Simulation summary

Compound  Space group  System  Theory  Remark  Result
Ca2ScAg3 intermetallic  P4/mmm  -  PET-OMAD-S (machine-learned potential)  -  volume 22.4 Å³ per atom
MoCo2NiAl2  I4mm  -  HSE12  doubtful: it relaxed to a cell whose proportions differ from the given one's by over 8%  theoretical band gap 0.00 eV
CsNaCd2P2 (cesium sodium cadmium phosphide)  P-3m1  -  r²SCAN  -  density 4.543 g/cm³; mean distance to the nearest neighbour 2.857 Å; lattice constant a 4.417 Å; lattice constant c 9.575 Å; mean distance from the Na site to its 12 nearest neighbours 3.174 Å
La4Pt2Cu5Ag intermetallic  Fmm2  -  HSE  -  density of states within about 0.4 eV of the Fermi level 0.533 states/eV per atom
RhAgCu2  Fm-3m  -  r2SCAN+D3(BJ)  -  volume 13.2 Å³ per atom
TiZnBi intermetallic  I4/mmm  shear strain of +3.6% between the [110] and [001] directions  GGA-PBEsol  without LO-TO splitting  highest zone-center phonon frequency 264 cm⁻¹
Cd2Zn2SeTe3  P3m1  -  GGA-PBEsol  -  lowest optical phonon at the zone centre (negative if imaginary) 26.01 cm⁻¹
B4NPAs2  Pm  -  MACE-MPA-0 (machine-learned potential)  -  formation energy -0.06 eV per atom
YScAl2N4  P2/m  +3.6% biaxial strain in the (001) plane  GGA-PBEsol  -  energy relative to the unstrained cell 39.57 meV/atom; mean in-plane stress, positive in tension 15.90 GPa
Rb2InBi intermetallic  Cmcm  lattice parameters set to Rb2AuBi values  r²SCAN  -  lowest optical phonon at the zone centre (negative if imaginary) -78.67 cm⁻¹
ZrRu4Si3 (zirconium ruthenium silicide)  P4/mmm  lattice parameters set to ZrRu4Al3 values  r²SCAN  -  mean distance to the nearest neighbour 2.617 Å; mean distance from the Si site to its 8 nearest neighbours 2.628 Å
Mg2STe  R3m  +3% shear strain between [1-100] and [0001]  r²SCAN  -  static dielectric constant 7.2